First-principles data

* Si(111) whose top-layer Si atoms each carry one F, etch step (*Si)2SiF2 → the surface without it + SiF2(g) (SiF2 leaving; once the site has reacted with 1 F2), surface unit cell of 1.15 nm²: transition-state theory on r2SCAN+rVV10 (remark: this method missed its lab check on barriers; a lower path may exist; an adsorbed atom starts beneath the surface; the products lie above the transition state) log10 of the rate constant for crossing the barrier (in s⁻¹) at 25 °C -26.4, log10 of the rate constant for crossing the barrier (in s⁻¹) at 250 °C -8.4, log10 of the rate constant for crossing the barrier (in s⁻¹) at 600 °C 1.2
* hydroxylated α-cristobalite SiO₂(101) (4.9 OH/nm², single silanols), etch step (*O)3ZrF + HF(g) → (*O)2ZrF2···*OH (HF adding across the Zr-O back bond; Zr in place of the reacting Si atom), 1.63 nm² supercell: transition-state theory on HSE06-D3(BJ)//r2SCAN+rVV10 with a ωB97M-V cluster correction (remark: r2SCAN+rVV10 missed its lab check on barriers; a lower adsorbed state, with the proton already passed, may exist; a lower path may exist) log base 10 of the per-second reaction rate constant of the adsorbed species at 25 °C 5.2, log base 10 of the per-second reaction rate constant of the adsorbed species at 250 °C 8.6, log base 10 of the per-second reaction rate constant of the adsorbed species at 600 °C 10.4
* otherwise H-passivated Si(001)-2×1 surface with Ge as the topmost atomic layer, reaction GeH2* → Ge* + H2(g) (elimination from an adsorbed fragment; the group's H leaves with one of its own H atoms) bridging neighbouring atoms of two dimers in one row (Ge and Ge), surface cell area 2.36 nm²: transition-state theory on ωB97M-V//r2SCAN+rVV10 with a CCSD(T) cluster correction (remark: not checked against measurements; a lower path may exist) log10 of the rate constant in s⁻¹ at 400 °C 0.9, log10 of the rate constant in s⁻¹ at 600 °C 3.9, log10 of the rate constant in s⁻¹ at 800 °C 5.8, log10 of the rate constant in s⁻¹ at 1000 °C 7.1